Relaxed structures from a DFT study of the reaction O-GaEt2* + H2O2 → O-GaEt(OEt)* + H2O (oxidant's insertion; following O-H* + GaEt3 → O-GaEt2* + C2H6; the grafted Ga is bonded to one O and one OH of the surface) on α-cristobalite SiO2(101) with 4.9 single silanols per nm²

They can include metastable forms, forms that only their symmetry keeps from distorting, and reference structures, such as a clean host or a free molecule. Many lattices were held, and may come from another functional. Learned potentials proposed many of the starting structures, and made any amorphous part.

A slab (4 C, 1 Ga, 25 H, 65 O and 32 Si atoms), relaxed in r2SCAN+rVV10 with the first 40 atoms held:
127
Lattice="12.8567 0 0 -2.0524 12.6918 0 0 0 25" pbc="T T F"
H 7.08 2.814 6
H 3.353 5.987 6
H -0.375 9.16 6
H 8.755 12.333 6
H 1.73 0.184 6.474
H 10.859 3.357 6.474
H 7.132 6.53 6.474
H 3.405 9.703 6.474
O 5.86 1.102 7.332
O 2.133 4.275 7.332
O 11.262 7.448 7.332
O 7.535 10.621 7.332
Si 6.589 2.542 7.355
Si 2.862 5.715 7.355
Si -0.866 8.888 7.355
Si 8.264 12.061 7.355
Si 2.254 0.295 7.843
O 9.267 0.518 7.774
Si 11.383 3.467 7.843
O 5.539 3.691 7.774
Si 7.656 6.64 7.843
O 1.812 6.864 7.774
Si 3.929 9.813 7.843
O 10.941 10.037 7.774
O 0 2.816 7.898
O 9.129 5.989 7.898
O 5.402 9.162 7.898
O 1.675 12.335 7.898
Si 5.232 0.017 8.345
O 2.383 1.84 8.29
Si 1.505 3.19 8.345
O 11.512 5.013 8.29
Si 10.634 6.363 8.345
O 7.785 8.186 8.29
Si 6.907 9.536 8.345
O 4.058 11.358 8.29
O 7.806 2.577 8.414
O 4.078 5.75 8.414
O 0.351 8.923 8.414
O 9.481 12.096 8.414
Si 9.107 1.719 8.856
O 10.408 2.676 8.867
Si 5.379 4.894 8.854
O 6.682 5.85 8.865
Si 1.651 8.065 8.853
O 2.955 9.02 8.865
Si 10.78 11.237 8.854
O -0.775 12.193 8.865
O 5.22 0.662 9.826
O 1.523 3.829 9.824
O 10.651 7.003 9.825
O 6.951 10.184 9.818
O 1.458 7.484 10.348
O 10.57 10.651 10.344
O 8.926 1.148 10.363
O 5.195 4.343 10.361
O 0.053 2.175 11.244
O 9.188 5.339 11.239
O 5.453 8.523 11.199
Si 6.256 9.927 11.24
Si 4.534 0.438 11.272
Si 0.844 3.591 11.265
Si 9.972 6.759 11.262
O 1.699 11.716 11.261
O 5.233 11.141 11.549
O 3.563 1.671 11.632
O -0.177 4.808 11.577
O 8.946 7.964 11.589
Si 9.393 1.36 11.902
Si 5.644 4.564 11.903
Si 1.915 7.722 11.885
Si 11.057 10.857 11.878
O 3.391 7.113 12.149
O -0.337 10.232 12.111
O 10.862 0.767 12.184
O 7.113 3.952 12.172
O 2.043 9.285 12.246
O -1.684 12.426 12.241
O 9.472 2.922 12.293
O 5.774 6.134 12.285
O 5.741 0.448 12.365
Si 12.424 1.125 12.39
O 1.986 3.623 12.405
Si 8.665 4.317 12.392
O 11.125 6.783 12.397
Si 4.933 7.507 12.36
O 7.391 9.949 12.392
Si 1.198 10.665 12.412
Si -0.401 5.922 12.734
Si 8.722 9.087 12.738
Si 5 12.274 12.669
O 8.333 0.546 12.837
Si 3.318 2.782 12.801
O 4.581 3.803 12.844
O 0.864 6.927 12.829
O 9.989 10.084 12.827
O 8.914 5.014 13.847
O 5.173 8.264 13.799
O 1.43 11.309 13.845
O -0.161 1.791 13.852
O -0.749 5.191 14.149
H 6.078 8.189 14.143
H 4.966 10.534 14.111
O 4.645 11.453 14.081
H 0.757 1.751 14.166
O 2.986 2.123 14.228
H 9.83 4.979 14.164
O 8.36 8.36 14.153
H -0.329 4.341 14.325
H 8.724 7.478 14.302
H 6.626 2.347 14.549
H 3.665 1.545 14.689
Ga 2.721 11.5 15.111
O 4.774 0.607 15.402
H 5.416 3.218 15.5
C 6.248 2.513 15.562
H 3.254 9.158 15.755
C 5.804 1.209 16.19
H 7.045 2.971 16.155
H 6.663 0.528 16.276
C 3.094 10.057 16.362
H 5.207 10.471 16.75
H 2.175 9.879 16.931
H 5.424 1.384 17.207
C 4.277 10.3 17.299
H 4.116 11.172 17.938
H 4.444 9.441 17.956

A slab (4 C, 1 Ga, 25 H, 65 O and 32 Si atoms), relaxed in r2SCAN+rVV10 with the first 40 atoms held:
127
Lattice="12.8567 0 0 -2.0524 12.6918 0 0 0 25" pbc="T T F"
H 7.08 2.814 6
H 3.353 5.987 6
H -0.375 9.16 6
H 8.755 12.333 6
H 1.73 0.184 6.474
H 10.859 3.357 6.474
H 7.132 6.53 6.474
H 3.405 9.703 6.474
O 5.86 1.102 7.332
O 2.133 4.275 7.332
O 11.262 7.448 7.332
O 7.535 10.621 7.332
Si 6.589 2.542 7.355
Si 2.862 5.715 7.355
Si -0.866 8.888 7.355
Si 8.264 12.061 7.355
Si 2.254 0.295 7.843
O 9.267 0.518 7.774
Si 11.383 3.467 7.843
O 5.539 3.691 7.774
Si 7.656 6.64 7.843
O 1.812 6.864 7.774
Si 3.929 9.813 7.843
O 10.941 10.037 7.774
O 0 2.816 7.898
O 9.129 5.989 7.898
O 5.402 9.162 7.898
O 1.675 12.335 7.898
Si 5.232 0.017 8.345
O 2.383 1.84 8.29
Si 1.505 3.19 8.345
O 11.512 5.013 8.29
Si 10.634 6.363 8.345
O 7.785 8.186 8.29
Si 6.907 9.536 8.345
O 4.058 11.358 8.29
O 7.806 2.577 8.414
O 4.078 5.75 8.414
O 0.351 8.923 8.414
O 9.481 12.096 8.414
Si 9.108 1.72 8.855
O 10.408 2.677 8.867
Si 5.378 4.894 8.855
O 6.682 5.849 8.865
Si 1.651 8.065 8.853
O 2.955 9.02 8.865
Si 10.78 11.237 8.854
O -0.775 12.194 8.865
O 5.22 0.662 9.826
O 1.521 3.839 9.818
O 10.65 7.002 9.826
O 6.945 10.184 9.819
O 1.458 7.479 10.346
O 10.576 10.653 10.346
O 8.93 1.147 10.361
O 5.192 4.343 10.364
O 0.066 2.178 11.24
O 9.186 5.341 11.243
O 5.456 8.518 11.202
Si 6.254 9.926 11.243
Si 4.536 0.442 11.273
Si 0.845 3.601 11.259
Si 9.971 6.76 11.263
O 1.703 11.719 11.266
O 3.562 1.674 11.63
O -0.184 4.809 11.574
O 8.947 7.968 11.589
O 5.225 11.135 11.557
Si 9.401 1.36 11.899
Si 5.644 4.559 11.906
Si 1.916 7.717 11.882
Si 11.063 10.861 11.88
O 3.391 7.108 12.147
O -0.332 10.235 12.118
O 10.872 0.774 12.181
O 7.114 3.948 12.172
O 2.046 9.281 12.236
O -1.678 12.43 12.242
O 9.474 2.922 12.29
O 5.772 6.128 12.29
O 5.745 0.456 12.365
Si 12.434 1.131 12.388
O 1.996 3.648 12.387
Si 8.665 4.315 12.393
O 11.124 6.785 12.399
Si 4.933 7.503 12.363
O 7.392 9.952 12.392
Si 1.206 10.662 12.414
Si -0.403 5.922 12.733
Si 8.724 9.091 12.738
Si 5.001 12.279 12.669
O 8.345 0.537 12.829
Si 3.311 2.787 12.796
O 0.863 6.925 12.827
O 9.991 10.089 12.827
O 4.59 3.79 12.853
O -0.147 1.803 13.846
O 8.913 5.008 13.85
O 5.171 8.258 13.802
O 1.45 11.295 13.849
O -0.748 5.188 14.148
H 6.076 8.188 14.144
H 4.963 10.553 14.125
O 4.645 11.473 14.09
H 0.776 1.775 14.151
O 2.943 2.128 14.213
H 9.829 4.974 14.167
O 8.362 8.365 14.153
H -0.338 4.33 14.314
H 8.73 7.486 14.305
H 3.599 1.51 14.668
H 6.207 2.702 14.814
Ga 2.727 11.517 15.123
H 7.313 1.365 15.182
O 4.661 0.619 15.411
C 6.601 2.072 15.616
H 3.294 9.19 15.745
C 5.473 1.352 16.327
H 7.148 2.712 16.316
C 3.129 10.077 16.369
H 4.821 2.078 16.83
H 5.232 10.557 16.75
H 2.218 9.877 16.942
H 5.872 0.685 17.103
C 4.318 10.311 17.3
H 4.532 9.42 17.899
H 4.132 11.132 17.997

A slab (4 C, 1 Ga, 25 H, 65 O and 32 Si atoms), relaxed in r2SCAN+rVV10 with the first 40 atoms held:
127
Lattice="12.8567 0 0 -2.0524 12.6918 0 0 0 25" pbc="T T F"
H 7.08 2.814 6
H 3.353 5.987 6
H -0.375 9.16 6
H 8.755 12.333 6
H 1.73 0.184 6.474
H 10.859 3.357 6.474
H 7.132 6.53 6.474
H 3.405 9.703 6.474
O 5.86 1.102 7.332
O 2.133 4.275 7.332
O 11.262 7.448 7.332
O 7.535 10.621 7.332
Si 6.589 2.542 7.355
Si 2.862 5.715 7.355
Si -0.866 8.888 7.355
Si 8.264 12.061 7.355
Si 2.254 0.294 7.843
O 9.266 0.518 7.774
Si 11.383 3.467 7.843
O 5.539 3.691 7.774
Si 7.656 6.64 7.843
O 1.812 6.864 7.774
Si 3.929 9.813 7.843
O 10.942 10.037 7.774
O 0 2.816 7.898
O 9.129 5.989 7.898
O 5.402 9.162 7.898
O 1.675 12.335 7.898
Si 5.232 0.017 8.345
O 2.383 1.84 8.29
Si 1.505 3.19 8.345
O 11.512 5.013 8.29
Si 10.634 6.363 8.345
O 7.785 8.186 8.29
Si 6.907 9.536 8.345
O 4.058 11.358 8.29
O 7.806 2.577 8.414
O 4.078 5.75 8.414
O 0.351 8.923 8.414
O 9.48 12.096 8.414
Si 9.107 1.719 8.855
O 10.408 2.676 8.867
Si 5.378 4.894 8.855
O 6.682 5.849 8.865
Si 1.651 8.065 8.853
O 2.955 9.02 8.865
Si 10.78 11.237 8.854
O -0.776 12.194 8.866
O 5.222 0.668 9.823
O 1.52 3.836 9.82
O 10.652 7.002 9.826
O 6.944 10.187 9.818
O 1.464 7.48 10.347
O 10.573 10.651 10.345
O 8.929 1.146 10.362
O 5.192 4.34 10.362
O 0.054 2.188 11.248
O 9.187 5.343 11.246
O 5.453 8.521 11.199
Si 6.253 9.928 11.242
O 1.694 11.726 11.248
Si 4.532 0.447 11.268
Si 0.843 3.605 11.262
Si 9.972 6.762 11.264
O 3.561 1.679 11.629
O -0.177 4.822 11.575
O 8.949 7.972 11.586
O 5.224 11.135 11.563
Si 9.397 1.36 11.9
Si 5.645 4.56 11.903
Si 1.917 7.728 11.884
Si 11.06 10.864 11.878
O -0.335 10.238 12.116
O 10.867 0.771 12.187
O 7.114 3.95 12.172
O 3.39 7.12 12.163
O 2.047 9.295 12.227
O -1.68 12.434 12.233
O 9.473 2.922 12.289
O 5.771 6.13 12.282
O 5.738 0.454 12.363
Si 12.429 1.133 12.391
O 1.993 3.647 12.392
Si 8.665 4.315 12.395
O 11.122 6.79 12.402
Si 4.937 7.506 12.363
O 7.392 9.954 12.39
Si 1.203 10.674 12.403
Si -0.4 5.933 12.735
Si 8.724 9.094 12.735
Si 4.995 12.281 12.671
O 8.337 0.541 12.831
Si 3.311 2.791 12.797
O 0.861 6.943 12.83
O 9.99 10.093 12.827
O 4.587 3.797 12.851
O 5.19 8.258 13.8
O 1.449 11.321 13.831
O -0.15 1.792 13.853
O 8.913 5.005 13.853
H 6.099 8.191 14.132
O 4.634 11.481 14.097
H 0.773 1.765 14.156
O 2.954 2.135 14.218
H 9.829 4.97 14.17
O -0.74 5.2 14.151
O 8.361 8.366 14.15
H 4.973 10.57 14.15
H -0.315 4.351 14.326
H 8.738 7.492 14.307
H 3.625 1.542 14.681
H 7.242 1.622 15.024
H 6.033 2.917 15.002
H 2.785 8.428 15.02
Ga 2.717 11.539 15.116
O 4.706 0.643 15.4
C 6.551 2.2 15.644
H 1.26 8.932 15.742
C 2.327 8.799 15.94
C 5.553 1.299 16.343
H 7.142 2.759 16.376
C 2.982 10.103 16.406
H 4.055 9.965 16.58
H 2.43 8.014 16.694
H 6.077 0.559 16.965
H 4.917 1.89 17.015
H 2.558 10.435 17.359

A slab (4 C, 1 Ga, 25 H, 65 O and 32 Si atoms), relaxed in r2SCAN+rVV10 with the first 40 atoms held:
127
Lattice="12.8567 0 0 -2.0524 12.6918 0 0 0 25" pbc="T T F"
H 7.08 2.814 6
H 3.353 5.987 6
H -0.375 9.16 6
H 8.755 12.333 6
H 1.73 0.184 6.474
H 10.859 3.357 6.474
H 7.132 6.53 6.474
H 3.405 9.703 6.474
O 5.86 1.102 7.332
O 2.133 4.275 7.332
O 11.262 7.448 7.332
O 7.535 10.621 7.332
Si 6.589 2.542 7.355
Si 2.862 5.715 7.355
Si -0.866 8.888 7.355
Si 8.264 12.061 7.355
Si 2.254 0.295 7.843
O 9.267 0.518 7.774
Si 11.383 3.467 7.843
O 5.539 3.691 7.774
Si 7.656 6.64 7.843
O 1.812 6.864 7.774
Si 3.929 9.813 7.843
O 10.941 10.037 7.774
O 0 2.816 7.898
O 9.129 5.989 7.898
O 5.402 9.162 7.898
O 1.675 12.335 7.898
Si 5.232 0.017 8.345
O 2.383 1.84 8.29
Si 1.505 3.19 8.345
O 11.512 5.013 8.29
Si 10.634 6.363 8.345
O 7.785 8.186 8.29
Si 6.907 9.536 8.345
O 4.058 11.358 8.29
O 7.806 2.577 8.414
O 4.078 5.75 8.414
O 0.351 8.923 8.414
O 9.481 12.096 8.414
Si 10.775 11.237 8.848
Si 9.109 1.72 8.854
O 10.409 2.679 8.865
Si 5.379 4.893 8.855
O 6.683 5.845 8.867
Si 1.65 8.068 8.861
O 2.958 9.017 8.864
O -0.776 12.191 8.867
O 5.275 0.639 9.834
O 1.513 3.824 9.826
O 10.666 7.01 9.821
O 6.923 10.173 9.825
O 10.526 10.646 10.327
O 8.938 1.152 10.356
O 5.186 4.327 10.363
O 1.453 7.535 10.376
O 9.21 5.331 11.211
O 5.476 8.503 11.246
O 1.745 11.653 11.22
Si 4.609 0.355 11.274
O 0.061 2.173 11.292
Si 0.844 3.586 11.267
Si 9.981 6.756 11.252
Si 6.256 9.926 11.269
O 3.595 1.585 11.595
O -0.159 4.799 11.611
O 8.945 7.947 11.584
O 5.24 11.133 11.607
Si 11.045 10.828 11.848
Si 9.408 1.362 11.894
Si 5.672 4.535 11.896
Si 1.909 7.748 11.922
O -0.345 10.191 12.003
O 7.147 3.939 12.141
O 10.873 0.743 12.162
O 3.38 7.122 12.151
O -1.679 12.39 12.238
O 9.528 2.931 12.271
O 5.741 6.092 12.303
O 5.744 0.373 12.427
Si 12.432 1.092 12.41
O 2.046 3.613 12.361
Si 8.698 4.31 12.369
O 11.129 6.779 12.393
Si 4.927 7.488 12.393
O 2.014 9.294 12.363
O 7.421 9.942 12.391
Si 1.156 10.677 12.397
Si 3.363 2.742 12.683
Si 8.731 9.064 12.742
O 8.331 0.606 12.826
O 4.643 3.699 12.846
Si -0.403 5.926 12.752
O 0.863 6.921 12.849
O 10.011 10.051 12.826
Si 5.053 12.244 12.779
O 8.924 5.024 13.82
O 1.258 11.425 13.792
O -0.066 1.725 13.864
O 5.131 8.188 13.851
O 2.974 1.991 14.125
H 9.832 4.991 14.157
O -0.765 5.192 14.165
H 6.041 8.241 14.176
O 8.401 8.331 14.158
O 4.953 11.542 14.233
H 2.026 2.142 14.301
H -0.384 4.322 14.329
H 8.697 7.418 14.259
H 4.678 10.618 14.257
H 0.391 1.087 14.509
H -1.372 11.021 14.843
Ga 3.181 0.064 15.035
H 5.909 1.556 14.956
O 1.362 0.216 15.395
C -1.379 11.695 15.709
H 10.432 11.958 15.91
C 5.51 1.571 15.974
H 4.937 2.495 16.083
H 3.216 12.123 16.213
C 4.658 0.337 16.27
H 6.365 1.626 16.654
H 0.258 10.684 16.699
C -0.772 10.996 16.908
H -1.34 10.095 17.153
H 4.241 0.387 17.282
H -0.765 11.654 17.78
